DFT results

crystal  space group  case  method  remark  substitution energy [eV]
L12-ordered Au3Cu  -  Pt replacing Cu, on 1 of 8 sublattice sites  SevenNet-l3i5 (machine-learned potential)  -  0.37
CaF2-type CoSi2  -  Mn replacing Co, on 1 of 8 sublattice sites  AM05  doubtful: it includes the strain energy of another functional's geometry  1.42
GeSe  -  Te substituting for Se in a sheet, 1 in 18  DFT-LDA  doubtful: it includes the strain energy of another functional's geometry  0.41
Rh6B2Sn5  P-62m  C substituting for B (site 1 of 2), 1 in 4  DFT-LDA  doubtful: it includes the strain energy of another functional's geometry  1.63
Pb3S2Se  I4/mmm  I replacing S, on 1 of 10 sublattice sites  r2SCAN meta-GGA  doubtful: it includes the strain energy of another functional's geometry  0.84
Mg2CdSnO4  Pm  Ag replacing Mg (site 1 of 2), on 1 of 8 sublattice sites  rev-vdW-DF2  -  4.84
MoSSe  P-6m2  Sb replacing Se, on 1 of 8 sublattice sites  PBE+D3(BJ)  -  1.91
Sn2S3Se  P2/m  Bi substituting for Se, 1 in 4  r2SCAN meta-GGA  doubtful: it includes the strain energy of another functional's geometry  1.86
4H-SiC  -  Al replacing Si (site 1 of 2), on 1 of 16 sublattice sites  GGA-PBE  -  1.60
SrAl4  I4/mmm  Y replacing Sr, on 1 of 5 sublattice sites  revPBE  doubtful: it includes the strain energy of another functional's geometry  0.31
MoSeTe  P-6m2  Bi substituting for Te, 1 in 8  PET-OMat-S+D3(BJ) (machine-learned potential)  -  1.07
ordered SrHf0.5Zr0.5O3  I4/m  H replacing O (2-fold site), on 1 of 18 sublattice sites  SevenNet-l3i5+D3(BJ) (machine-learned potential)  -  5.31
ilmenite MgSnO3  -  Li replacing Mg, on 1 of 8 sublattice sites  PET-OMat-S (machine-learned potential)  -  2.85
CoNiGeSi3  R3m  Al replacing Ni, on 1 of 4 sublattice sites  r2SCAN meta-GGA  doubtful: it includes the strain energy of another functional's geometry  3.01
cubic SrTiO3  Pm-3m  Bi substituting for Ti, 1 in 8  GGA-PBE  -  8.78
ordered GeS1.4Se0.6  P3m1  Te replacing Se (site 2 of 3), on 1 of 12 sublattice sites  PBE+D3(BJ)  -  0.41